## TaN (P-62m), interstitial H diffusion, no tunneling, in the slowest direction, within the (001) plane
PBEsol + harmonic transition-state theory on rescaled r²SCAN geometries and vibrations results
remark: not checked against measurements
log10 of the diffusivity in m²/s (100 °C): -47.2
log10 of the diffusivity in m²/s (400 °C): -28.8
log10 of the diffusivity in m²/s (800 °C): -20.2
activation energy of diffusion (Arrhenius slope at 400 °C): 3.06 eV
log10 of the diffusion prefactor D0 in m²/s (400 °C): -5.9

## AlTi (P4/mmm), interstitial H diffusion, no tunneling, in the slowest direction, along [001]
r²SCAN+rVV10 + harmonic transition-state theory on rescaled r²SCAN geometries and vibrations results
remark: not checked against measurements; run without spin, though r2SCAN would give the crystal moments
log10 of the diffusivity in m²/s (100 °C): -17.6
log10 of the diffusivity in m²/s (400 °C): -12.2
log10 of the diffusivity in m²/s (800 °C): -9.7
activation energy of diffusion (Arrhenius slope at 400 °C): 0.89 eV
log10 of the diffusion prefactor D0 in m²/s (400 °C): -5.5

## RhSi (Pnma), interstitial H diffusion, no tunneling, in the slowest direction, nearly isotropic
PBEsol + harmonic transition-state theory on rescaled r²SCAN geometries and vibrations results
remark: not checked against measurements
log10 of the diffusivity in m²/s (100 °C): -13.9
log10 of the diffusivity in m²/s (400 °C): -10.3
log10 of the diffusivity in m²/s (800 °C): -8.7
activation energy of diffusion (Arrhenius slope at 400 °C): 0.58 eV
log10 of the diffusion prefactor D0 in m²/s (400 °C): -5.9

## Pd (Fm-3m), interstitial S diffusion
RPBE + harmonic transition-state theory on rescaled r²SCAN geometries and vibrations results
remark: not checked against measurements; run without spin, though r2SCAN would give the crystal moments; most of the impurity would be trapped at vacancies, so a measured diffusivity would be lower
log10 of the diffusivity in m²/s (100 °C): -20.0
log10 of the diffusivity in m²/s (400 °C): -13.8
log10 of the diffusivity in m²/s (800 °C): -11.0
activation energy of diffusion (Arrhenius slope at 400 °C): 1.03 eV
log10 of the diffusion prefactor D0 in m²/s (400 °C): -6.1

## Mo3Al (Pm-3n), F migration by the interstitial mechanism
r²SCAN+rVV10 + harmonic transition-state theory on rescaled r²SCAN geometries and vibrations results
remark: not checked against measurements
log10 of the diffusivity in m²/s (100 °C): -12.2
log10 of the diffusivity in m²/s (400 °C): -9.8
log10 of the diffusivity in m²/s (800 °C): -8.7
activation energy of diffusion (Arrhenius slope at 400 °C): 0.39 eV
log10 of the diffusion prefactor D0 in m²/s (400 °C): -6.9

## MoP (P-6m2), interstitial H diffusion, no tunneling, in the fastest direction, along [001]
PBEsol + harmonic transition-state theory on rescaled r²SCAN geometries and vibrations results
remark: not checked against measurements
log10 of the diffusivity in m²/s (100 °C): -22.5
log10 of the diffusivity in m²/s (400 °C): -15.0
log10 of the diffusivity in m²/s (800 °C): -11.5
activation energy of diffusion (Arrhenius slope at 400 °C): 1.25 eV
log10 of the diffusion prefactor D0 in m²/s (400 °C): -5.7

## Mo (Im-3m), interstitial F diffusion
RPBE + harmonic transition-state theory on rescaled r²SCAN geometries and vibrations results
remark: not checked against measurements; most of the impurity would be trapped at vacancies, so a measured diffusivity would be lower
log10 of the diffusivity in m²/s (100 °C): -9.5
log10 of the diffusivity in m²/s (400 °C): -8.4
log10 of the diffusivity in m²/s (800 °C): -7.9
activation energy of diffusion (Arrhenius slope at 400 °C): 0.18 eV
log10 of the diffusion prefactor D0 in m²/s (400 °C): -7.0

## NiSi (Pnma), interstitial B diffusion, in the slowest direction, along [010]
RPBE + harmonic transition-state theory on rescaled r²SCAN geometries and vibrations results
remark: not checked against measurements; a lower path may have been missed; most of the impurity would be trapped at vacancies, so a measured diffusivity would be lower
log10 of the diffusivity in m²/s (100 °C): -24.6
log10 of the diffusivity in m²/s (400 °C): -16.6
log10 of the diffusivity in m²/s (800 °C): -12.9
activation energy of diffusion (Arrhenius slope at 400 °C): 1.34 eV
log10 of the diffusion prefactor D0 in m²/s (400 °C): -6.6